Q: What does DFT (r2SCAN) give for a neutral missing In atom (v_In) (site 2 of 4) in ordered In0.8Al0.2N in Cm, monoclinic (30-atom cell, from the pure elements)?
A: The defect formation energy is 6.33 eV.

Task: estimate the TM result for a neutral Si vacancy (site 2 of 3) in Ca2TiPt3Si4 in P-4m2 (40-atom cell, from the pure elements) (remark: doubtful: it includes the strain energy of another functional's geometry).
Answer: defect formation energy 1.79 eV

Q: What does rVV10 give for a neutral missing Ge atom (v_Ge) (8-fold site) in Mg4SrGe3 in P4/mmm, tetragonal (32-atom cell, from the pure elements) (remark: doubtful: it includes the strain energy of another functional's geometry)?
A: The defect formation energy is 1.86 eV.

Task: estimate the hybrid DFT (HSE06) result for a neutral Pd-on-Zn antisite (Pd_Zn) in GaZnPdRh in P4mm, tetragonal (32-atom cell, from the pure elements) (remark: doubtful: it includes the strain energy of another functional's geometry).
Answer: defect formation energy 0.69 eV

Q: What does DFT-PBEsol give for neutral H in an interstitial position (H_i) in MoSi in P4/nmm, tetragonal (32-atom cell, Mo-rich)?
A: The defect formation energy is 0.23 eV.

Q: What does optB86b-vdW give for a neutral Mn-on-Al antisite (Mn_Al) (next to 9 Al and 2 Co) in Al12CoMn in Amm2, orthorhombic (42-atom cell, from the pure elements) (remark: doubtful: it includes the strain energy of another functional's geometry)?
A: The defect formation energy is -0.01 eV.

Q: What does MACE-MPA-0 (machine-learned potential) give for a neutral Pt-on-Zn antisite in La3Pt2NiZn3 in P-62m (27-atom cell, from the pure elements)?
A: The defect formation energy is -0.92 eV.

Task: estimate the hybrid DFT (HSE06) result for a neutral Al interstitial in InGaAl2P4 in Pmm2 (64-atom cell, from the pure elements) (remark: doubtful: it includes the strain energy of another functional's geometry).
Answer: defect formation energy 3.26 eV

Q: What does DFT-PBEsol give for the neutral F self-interstitial (F_i) in OsRb2F6 in Fm-3m, cubic (36-atom cell, from the pure elements)?
A: The defect formation energy is -1.95 eV.

Q: What does r2SCAN+rVV10 give for a neutral W-on-Mo antisite (W_Mo) (site 1 of 2) in ordered W0.5Mo0.5STe in Pm, monoclinic (24-atom cell, from the pure elements)?
A: The defect formation energy is 0.49 eV.

Task: estimate the TM result for a neutral missing Si atom (v_Si) (site 11 of 15) in ordered Sn0.0625Si0.9375 in Cm, monoclinic (48-atom cell, Sn-rich) (remark: doubtful: it includes the strain energy of another functional's geometry).
Answer: defect formation energy 1.34 eV

Task: estimate the DFT (r2SCAN) result for a neutral Sb-on-Zr antisite (17-fold site) in Zr5Sb3P in P63/mcm (36-atom cell, from the pure elements).
Answer: defect formation energy 3.95 eV

Q: What does PET-MAD-S 1.6 (machine-learned potential) give for neutral C in an interstitial position (C_i) in HfN in P6_3/mmc, hexagonal (36-atom cell, N-rich)?
A: The defect formation energy is 4.91 eV.

Task: estimate the PET-OMat-S (machine-learned potential) result for a neutral Nb-on-Al antisite (Nb_Al) (site 2 of 2) in SnAl3Nb12 in Pmmm, orthorhombic (32-atom cell, from the pure elements).
Answer: defect formation energy 0.46 eV

Q: What does DFT-PBEsol give for a neutral missing Ti atom (v_Ti) in Ni4PdTi in F-43m, cubic (24-atom cell, from the pure elements)?
A: The defect formation energy is 5.13 eV.

Task: estimate the MACE-MPA-0 (machine-learned potential) result for a neutral missing Ru atom (v_Ru) (site 4 of 4) in Al8CuCoRu6 in P4/mmm, tetragonal (32-atom cell, from the pure elements).
Answer: defect formation energy 1.06 eV

Task: estimate the r2SCAN+SOC result for a neutral Ga-on-Pd antisite (Ga_Pd) (site 2 of 3) in GaPd4Ba2Sb3 in P-4m2, tetragonal (30-atom cell, from the pure elements) (remark: doubtful: it includes the strain energy of another functional's geometry).
Answer: defect formation energy 0.48 eV

Q: What does BEEF-vdW give for a neutral Cu-on-Zr antisite (Cu_Zr) in CuNiZr4 in P4/mcc, tetragonal (24-atom cell, from the pure elements) (remark: doubtful: it includes the strain energy of another functional's geometry)?
A: The defect formation energy is 0.57 eV.

Q: What does PET-OMat-S+D3(BJ) (machine-learned potential) give for a neutral Sr vacancy (site 2 of 2) in Sr2LaInTe4 in P2/m (32-atom cell, from the pure elements)?
A: The defect formation energy is 3.79 eV.

Q: What does DFT (LDA) give for a neutral Mg vacancy (site 1 of 2) in MgCO3 in P321 (45-atom cell, from the pure elements) (remark: doubtful: it includes the strain energy of another functional's geometry)?
A: The defect formation energy is 9.33 eV.

Q: What does rSCAN give for a neutral missing Sr atom (v_Sr) (site 1 of 2) in BiSrO3 in R3, rhombohedral (30-atom cell, from the pure elements) (remark: doubtful: it includes the strain energy of another functional's geometry)?
A: The defect formation energy is 7.73 eV.

Task: estimate the DFT-PBEsol result for a neutral Rh-on-Si antisite (Rh_Si) (3-fold site) in RhLaSi2 in P2_1/m, monoclinic (32-atom cell, from the pure elements).
Answer: defect formation energy 0.31 eV

Q: What does PET-MAD-S 1.6 (machine-learned potential) give for a neutral Ca interstitial in Ca4MgAg in P4/mmm (24-atom cell, from the pure elements)?
A: The defect formation energy is 2.09 eV.

Task: estimate the hybrid DFT (HSE06) result for a neutral missing Sn atom (v_Sn) in Sn2Ti5 in C2/m, monoclinic (28-atom cell, Sn-rich) (remark: doubtful: it includes the strain energy of another functional's geometry).
Answer: defect formation energy 3.79 eV